C₆H₁₃N₃O₂S (P-1)
functional: r2SCAN+rVV10
mean Bader charge (C): 0.56 e
mean Bader charge (H): 0.15 e
mean Bader charge (O): -1.31 e
mean Bader charge (N): -1.32 e
mean Bader charge (S): 1.30 e

LiGaSi2O6 (P21/c)
functional: DFT-r2SCAN
mean Bader charge (Li): 0.91 e
mean Bader charge (Ga): 2.07 e
mean Bader charge (Si): 3.34 e
mean Bader charge (O): -1.61 e

BaSiS3 (C2/c)
functional: r2SCAN+rVV10
mean Bader charge (Ba): 1.55 e
mean Bader charge (Si): 2.70 e
mean Bader charge (S): -1.42 e

Co₄ZnGa₁₁ (P2/m)
functional: DFT-r2SCAN
mean Bader charge (Co): -0.59 e
mean Bader charge (Zn): 0.15 e
mean Bader charge (Ga): 0.20 e

Ag₇Zn₂Al₃ (P2/m)
functional: DFT-r2SCAN
mean Bader charge (Ag): -0.38 e
mean Bader charge (Zn): 0.07 e
mean Bader charge (Al): 0.84 e

Cu₆AlGe (Pmm2)
functional: DFT-r2SCAN
mean Bader charge (Cu): -0.25 e
mean Bader charge (Al): 1.56 e
mean Bader charge (Ge): -0.07 e

La₂NiSnO₆ (P2₁/c)
functional: r2SCAN+U
mean Bader charge (La): 2.16 e
mean Bader charge (Ni): 1.34 e
mean Bader charge (Sn): 2.51 e
mean Bader charge (O): -1.36 e

La₂Ru₂Ga₃ (P-1)
functional: DFT-r2SCAN
mean Bader charge (La): 1.32 e
mean Bader charge (Ru): -1.05 e
mean Bader charge (Ga): -0.18 e

C12H6Cl2N4O5 (P-1)
functional: r2SCAN+rVV10
mean Bader charge (C): 0.15 e
mean Bader charge (H): 0.13 e
mean Bader charge (O): -0.48 e
mean Bader charge (N): 0.07 e
mean Bader charge (Cl): -0.20 e

Na₃Ce₂NpTe₆ (C2/m)
functional: r2SCAN+rVV10
mean Bader charge (Na): 0.86 e
mean Bader charge (Ce): 1.70 e
mean Bader charge (Np): 1.69 e
mean Bader charge (Te): -1.28 e

CsPHS3 (Cm)
functional: r2SCAN+rVV10
mean Bader charge (Cs): 0.84 e
mean Bader charge (P): 1.41 e
mean Bader charge (H): 0.19 e
mean Bader charge (S): -0.81 e

Ru₅PdAl₆ (Immm)
functional: DFT-r2SCAN
mean Bader charge (Ru): -2.16 e
mean Bader charge (Pd): -1.48 e
mean Bader charge (Al): 2.05 e

Ti4SnC2 (R-3m)
functional: DFT-r2SCAN
mean Bader charge (Ti): 1.27 e
mean Bader charge (Sn): -0.86 e
mean Bader charge (C): -2.12 e

Mg₆Ag₅Ge (P2/m)
functional: DFT-r2SCAN
mean Bader charge (Mg): 1.56 e
mean Bader charge (Ag): -1.51 e
mean Bader charge (Ge): -1.79 e

Cs3VO3S (P21/m)
functional: r2SCAN+rVV10
mean Bader charge (Cs): 0.84 e
mean Bader charge (V): 2.09 e
mean Bader charge (O): -1.13 e
mean Bader charge (S): -1.21 e

CrFe4 (Fmmm)
functional: DFT-r2SCAN
mean Bader charge (Cr): 0.23 e
mean Bader charge (Fe): -0.06 e